ordered Mg0.25Zn0.75Se (P-43m, no. 215), P interstitial defect (P_i), chemically ordered alloy, growth conditions giving the lowest formation energy, Δμ(P) = 0 eV with respect to elemental P by r2SCAN with HSE06 band edges (remark: a lower state may be missing; the guest may have taken a host atom's site; an unsure finite-size correction; not checked against measurements) => formation energy (charge +3, Fermi level at VBM) 1.14 eV
amorphous Ga-Zn-O with Ga:Zn = 1:1, O atom (bonded to 2 Ga and 2 Zn; to 2 Ga and 1 Zn without the defect; 2.93 Å from the defect) at interstitial H (charge -1; as a hydroxyl; nearest metals Zn at 2.4 Å, Ga at 2.5 Å, Ga at 2.6 Å, Zn at 2.7 Å and Ga at 3.0 Å) by r²SCAN (remark: such values missed their lab check; a learned potential made the glass; metals trap two of the electrons; includes a lasting rearrangement of the glass) => NQCC C_Q for ¹⁷O 2.49 MHz, electric field gradient asymmetry parameter 0.56
a 5-atom Sn cluster on Si(111), with one CH3 on each top Si atom, unreacted with the surface by rev-vdW-DF2 (remark: the same calculation in r2SCAN+rVV10 missed its lab check; may include a change of the surface itself; the flat form isn't level) => ΔE(upright or heaped − flat-lying) -0.93 eV
TiO2(101) (anatase, clean surface), O atom (bonded to H and C, and to Ti of the surface; donating an H bond to O) of intact adsorbed acetylacetone (enol), θ = 0.86 nm⁻² by HSE06 ΔSCF on r2SCAN+rVV10 geometries => EB(O 1s) (adsorbate-free surface E_vac = 0, calibrated to one experimental line) 539.33 eV, oxygen 1s core-electron binding energy shift (ΔCEBE) from the same level in the substrate 3.68 eV
clean (10-10) surface of β-Si3N4, surface Si atom (bonded to H and 3 N; 0.5 Å above the adsorbate-free surface's top heavy atom) beside reacted SiH4 (split into SiH3 (on N) and H (on Si)), θ = 0.76 nm⁻² by r2SCAN on r2SCAN+rVV10 geometries (remark: other products may be lower) => Q_Bader of Si (ground state) 3.00 e, q_Bader(Si) with the core hole (hole charge included) 2.78 e
amorphous multicomponent oxide with In, Ga and Zn cations in a mole ratio of 3:1:1, In atom (with a share of the trapped electrons; neighbours O at 2.23, 2.29, 2.30 and 2.39 Å; nearest metal In at 3.07 Å; 1.78 Å from the defect) at an O vacancy with one H 2.2 Å away (charge -1; as H on metal; the missing O was bonded to 4 In; the metals nearest to the vacant site are In at 1.8 Å, In at 2.0 Å, In at 2.4 Å, In at 2.6 Å and In at 3.7 Å) by r²SCAN (remark: such values missed their lab check, which had only other elements; a learned potential made the glass; it may ionize in a larger cell; metals trap two of the electrons, and in HSE06 such forms are almost never as stable as charge +1) => QCC C_Q for In-115 233 MHz, electric field gradient asymmetry parameter 0.19
aqueous [Hg(C5H7O2)(H2O)3]⁺, roughly seesaw, singlet, ligand bound by 1 C; ligand, in any protonation state: acetylacetonate by B3LYP-D4/C-PCM with no outer waters => Hg–C(ligand) bond length 2.142 Å, d_min(Hg–OH2) 2.215 Å, maximum Hg–O(water) bond length 2.653 Å
ZrSiO4 (I4_1/amd, no. 141), Y at the Zr position (YZr), total magnetic moment 2 μB for q = +1 and 1 μB for q = 0 by DD-r2SCAN => ΔQ (+1/0) 2.41 amu^½ Å, largest atom displacement on changing charge state, +1/0 0.17 Å
a 6-atom Ni cluster on bare RuO2(110), unreacted with the surface by GGA-PBEsol (remark: the same calculation in r2SCAN+rVV10 missed its lab check; rests on an intact structure that is metastable against reacting with the surface; the slab's magnetism may be an artefact) => ΔE(upright or heaped − flat-lying) 0.03 eV
a single B adatom on bare Ge(100), with buckled dimers (p(2×2)) by HSE06+D3(BJ)//r2SCAN+rVV10 (remark: not checked against measurements; the adatom is metastable, as it's lower once it enters or rearranges the surface) => adsorption energy referenced to the isolated gas-phase atom (negative if bound) -3.641 eV
GaAs, Ga–Si defect pair (GaAs–SiAs), charge 0, spin 1/2, about C1 symmetry, nucleus: As with 4 Ga at 2.46 to 2.48 Å, 3.82 Å from the atom with the most spin by PBEsol on HSE06 geometries (remark: sensitive to the k-mesh; the isotropic part lacks core polarization; in a test radical the isotropic part was over 25% off the all-electron value) => ⁷⁵As isotropic hyperfine coupling constant a_iso 21.8 MHz, ⁷⁵As dipolar hyperfine coupling A_dip (A∥ = A_iso + 2A_dip) 12.2 MHz
Si2H6 adsorbed on Si-terminated CoSi2(111) precovered with 9.0 Cl per nm², 1.12 nm² cell by r2SCAN+rVV10//rev-vdW-DF2 (remark: the same calculation in rev-vdW-DF2 missed its lab check on clean surfaces; the surface itself rearranges; may include a further rebuilding of the surface) => ΔE_ads (negative for stable adsorption) -0.26 eV, adsorption energy penalty vs. the clean surface (positive = weaker binding) 0.08 eV
model 3 of an F-containing O vacancy near the interface of SiO2 on Si(001), 1.8 angstroms inside the SiO2 (amorphous) from interface 1 by HSE (remark: one site in one model; its depth differs with its charge) => net spin moment of the cell at charge 0 1 μB, nearest-neighbor distance of the F atom, to Si, charge state 0 1.578 Å, IAO atomic charge of F for the defect in charge state 0 -0.54 e, peak single-atom spin from Hirshfeld population analysis, on Si, in the 0 charge state 0.56 μB
the reactant complex of the gas-phase protolysis WH2Cp2 + CH3C(O)OH → WH2(CH3C(O)O)Cp + CpH, singlet by ωB97X-D3(BJ) => scissile W–C bond distance 2.23 Å, W–C Mayer BO (bond cleaved in the reaction) 2.50, scissile H–O bond distance 0.99 Å, H–O Mayer BO (bond cleaved in the reaction) 0.89, W–O separation for the bond created by the reaction 3.70 Å, Mayer bond order for the tungsten–oxygen bond established in the course of the reaction 0.00
substitutional Ru on a Ti site at the C54 TiSi2(001)/bcc Ta(110) coincidence interface, one solute per 1.18 nm² of interface, 6:15 commensurate surface cells, twist angle 10.7°, in-plane strains of 1.6% and 0.2% in Ta, axes chosen so that a < b < c by r²SCAN (remark: not checked against measurements; an idealized interface, with no sites tried inside the Ta; the conductor would break within itself first) => ΔEFS of a substitutional solute, bulk TiSi2 site to TiSi2 fracture surface (negative if bound) -1.01 eV
hydrolysis of the Si–O bond in the SiO2 cluster model Si(OH)2F-OSi(OH)3 by H2O in aqueous solution, associative pathway in pure water, 4 extra explicit H2O by LC-ωPBE-D3(BJ)/SMD//B3LYP-D4 (remark: this method missed its lab check) => Gibbs free energy of the third intermediate (adduct) relative to the separated reactants at 25 °C 47.1 kJ/mol, ΔG(TS4) vs. separated reactants (Si–O cleavage, 25 °C) 54.2 kJ/mol, free energy of the product complex with respect to the isolated reactants at 25 °C 25.9 kJ/mol
amorphous In-Ga-O with In:Ga = 1:2, O atom (neighbours Ga at 1.86 Å (which has 5 O), Ga at 1.90 Å (5 O), In at 2.09 Å (5 O)), sample 8, generated by quenching, no defect introduced by r2SCAN ΔSCF (remark: not checked against measurements; a learned potential made the glass) => oxygen 1s core-level binding energy minus its mean value in the film without defects -0.48 eV
amorphous In-Ga-Zn oxide (In:Ga:Zn = 1:3:6), Ga atom (bonded to 5 O; 3.74 Å from the defect) at an O vacancy holding two H (charge +2; as one H on metal and a hydroxyl; the missing O was bonded to 2 Ga and 1 Zn; nearest metals Ga at 1.8 Å, Ga at 1.9 Å, Zn at 2.6 Å, Zn at 3.2 Å and Ga at 3.4 Å) by LAK on r2SCAN geometries (remark: such values missed their lab check; a learned potential made the glass) => ⁷¹Ga QCC (C_Q) -18.1 MHz
amorphous multicomponent oxide with In, Ga and Zn cations in a mole ratio of 2:3:1, O atom (bonded to 3 In and 1 Ga; to 3 In and 1 Zn without the defect; 2.49 Å from the defect) at an O vacancy holding one H (charge +1; as H on metal; the missing O was bonded to 1 In, 1 Ga and 1 Zn; nearest metals In at 1.7 Å, Zn at 2.1 Å, Ga at 2.4 Å, In at 3.2 Å and In at 3.4 Å) by HSE06 on r2SCAN geometries (remark: such values missed their lab check; a learned potential made the glass; includes a lasting rearrangement of the glass) => NQCC C_Q for ¹⁷O -2.91 MHz
LiF (100), reaction Li* + F* + NH3(g) → Li(NH2)* + HF(g) at a top Li atom (originally bonded to 5 F), 1.18 nm² supercell by RPBE//r2SCAN+rVV10 (remark: not checked against measurements) => ΔE of ligand uptake 2.40 eV
TiSi2 (Fddd), randomly placed W atoms on Ti sites, 6.2 per 100 lattice sites, or 19% of the Ti sites, atoms at rest, averaged over directions by LDA + Kubo-Greenwood on PBEsol geometries (remark: the extrapolation to zero broadening is over 20% unsure) => ρ0 35.5 μΩ-cm, ratio of residual resistivity ρ0 to defect content 5.7 μΩ cm per % of sites
amorphous In-Zn-O with In:Zn = 1:5, Zn atom (bonded to 4 O; 3.76 Å from the defect) at an O vacancy holding one H (charge -1; as H on metal; the missing O was bonded to 1 In and 3 Zn; nearest metals Zn at 1.8 Å, Zn at 2.0 Å, Zn at 2.2 Å, In at 2.7 Å and Zn at 3.0 Å) by r²SCAN (remark: such values missed their lab check; a learned potential made the glass; it may ionize in a larger cell; metals trap two of the electrons, and in HSE06 such forms are almost never as stable as charge +1; includes a lasting rearrangement of the glass) => nuclear quadrupole coupling constant C_Q of ⁶⁷Zn 24.6 MHz, electric field gradient asymmetry parameter 0.51
O vacancy near the interface of SiO2 on both polar faces of 4H-SiC, 3.1 Å into the amorphous SiO2 from interface 1, the Si face, (0001), of 4H-SiC against SiO2, total charge 0, reaction: Si-Si + NH3 → Si-NH2 + H-Si by HSE (remark: one path at one site in one model; the bonds that change differ from those named; an end point may not be fully relaxed; the products have a lower arrangement; not checked against measurements) => reverse barrier 1.89 eV
SiH2I2 on N(CH3)2-precovered (4.0 nm⁻²) Si-terminated tetragonal WSi2(112), supercell area of 1.24 nm² by optB88-vdW//rev-vdW-DF2 (remark: the same calculation in rev-vdW-DF2 missed its lab check on clean surfaces) => ΔE_ads (negative for stable adsorption) -0.52 eV, adsorption energy penalty vs. the clean surface (positive = weaker binding) 0.18 eV
the reaction Ir(cod)(Cp)* → Ir(cyclo[CH2CH2CHCHCH2CHCHCH])(Cp)* + H* on Ir(100), cod: 1,5-cyclooctadiene by r2SCAN+rVV10//rev-vdW-DF2 (remark: this method puts whole depositions too far uphill; an adsorbate's ring lies on the surface, and has nearly left its metal) => reaction energy for separately adsorbed reactants and products -3.82 eV
NbN (P-6m2, no. 187), O interstitial defect (O_i), ground-state configuration, O adjacent to 3 Nb and 6 N by r²SCAN => shortest O-Nb interatomic distance 1.88 Å, shortest O-N interatomic distance 2.38 Å, O offset from the nearest ideal Nb position 1.72 Å
interstitial hydrogen near the interface of an Al2O3 layer on In-terminated InP(001), 1.5 Å into the InP from interface 2, the lower cation-terminated (001) face of InP against Al2O3, bonded to 1 P at charge +1, bonded to 2 In at charge -1 by r²SCAN (remark: one site in one model; the same calculation in HSE06 missed its lab check) => effective U for charge state 0 -0.20 eV
amorphous Ga-Zn-O with Ga:Zn = 2:1, O atom (bonded to 2 Ga and 1 Zn; 3.86 Å from the defect) at an O vacancy holding two H (charge +2; as one H on metal and a hydroxyl; the missing O was bonded to 2 Ga and 1 Zn; nearest metals Ga at 1.7 Å, Zn at 2.0 Å, Ga at 2.5 Å, Zn at 2.9 Å and Ga at 3.1 Å) by LAK on r2SCAN geometries (remark: such values missed their lab check; a learned potential made the glass; includes a lasting rearrangement of the glass) => NQCC C_Q for ¹⁷O 4.92 MHz
single Co adatom on the Cu(100) surface alloy with 25 at.% Sb in the outermost layer by RPBE (remark: not checked against measurements; the adatom is metastable, as it's lower once it enters or rearranges the surface; it may sink or react before it hops; the added element's arrangement is assumed) => energy barrier for the exchange mechanism with a surface atom 0.112 eV
MgAl2O4 with an amorphous structure, one triplet O2 molecule, most stable location in one simulation box, center-to-nearest-atom distance in undisturbed glass: 2.29 Å, shortest contact: O···Mg 2.24 Å by r2SCAN on r2SCAN+rVV10 geometries (remark: not checked against measurements; a learned potential made the glass; bonds of the glass change; the search can miss sites where the gas takes an electron or reacts) => solution energy (relative to the free gas, negative if bound) 0.59 eV
GeO2-on-germanium system with (001) substrate orientation, Ge atom (bonded to 1 H at 1.51 Å, 1 O at 1.76 Å and 2 Ge at 2.43 to 2.45 Å; 0.9 Å into the Ge from the interface) in a stack by HSE06 ΔSCF (remark: atoms' shifts narrowly missed their lab check; one small model of the interface) => core-level shift (CLS) of Ge 2p from its mean binding energy at interior sites of the germanium layer 0.37 eV
a parallel bilayer of GaSe-type InS sliding from AbbA BccB to AbbA CaaC stacking, sites lettered from the bottom, anions in capitals by rev-vdW-DF2 (remark: the same calculation in r2SCAN+rVV10 missed its lab check) => shear domain wall thickness in the FK model 3.31 nm